## protolysis of C₃H₆NO₃⁻ in water (C₃H₆NO₃⁻ ⇌ C₃H₅NO₃²⁻ + H⁺), ligand, in any protonation state: L-serinate
PBE0-D3(BJ)/SMD//B3LYP-D4 with no outer waters and a literature proton hydration energy results
remark: the same calculation in ωB97M-V/SMD missed its lab check; the method's mean absolute error on like measurements is 3.8 log units
acid dissociation constant (pKa) at 25 °C: 26.2

## free-standing (1̄11) slab of monoclinic (P21/c) Hf₀.₅Zr₀.₅O₂ with 6 cation layers, Hf and Zr in alternate planes, bare, doped with 1 Ge for Hf per 44 Å² cell, dopants in the middle layers
LDA on r²SCAN+rVV10 geometries results
remark: not checked against measurements
Ge solution energy with rutile GeO₂ as reactant and monoclinic HfO₂ as product: 1.083 eV per Ge
absolute change in vacuum-level offset upon doping: 0.03 eV